First-principles data

[r²SCAN] interstitial H in non-crystalline InGaZnO4, number of atoms: 168, sample index: 3, Fermi level: CBM, reference: ½H2 (remark: a learned potential made the glass; not checked against measurements; includes a lasting rearrangement of the glass): defect formation energy at the lowest-energy site (q = -1, OH beside two trapped electrons) = -0.10 eV